Simulation summary

Within r2SCAN, ZrRh3In2 [#65] is found to have an Im ε_inter at ħω = 0.5 eV of 53, an Im ε_inter at ħω = 0.75 eV of 34, an Im ε_inter at ħω = 1 eV of 21, an Im ε_inter at ħω = 1.25 eV of 19, an Im ε_inter at ħω = 1.5 eV of 17 and an Im ε_inter at ħω = 2 eV of 17. Within r²SCAN+rVV10, PrYbSe3 [#63] is found to have an Im ε_inter at ħω = 0.5 eV of 22, an Im ε_inter at ħω = 0.75 eV of 8.1, an Im ε_inter at ħω = 1 eV of 3.0, an Im ε_inter at ħω = 1.25 eV of 3.4, an Im ε_inter at ħω = 1.5 eV of 2.0 and an Im ε_inter at ħω = 2 eV of 1.8. Pd12AlSn3 [#123] was studied in r2SCAN, where its Im ε_inter at ħω = 0.5 eV equals 39, its Im ε_inter at ħω = 0.75 eV equals 32, its Im ε_inter at ħω = 1 eV equals 35, its Im ε_inter at ħω = 1.25 eV equals 47, its Im ε_inter at ħω = 1.5 eV equals 51 and its Im ε_inter at ħω = 2 eV equals 32. Sr2AgGe2Si [#69] was studied in r2SCAN, where its Im ε_inter at ħω = 3 eV equals 12 and its Im ε_inter at ħω = 5 eV equals 7.6.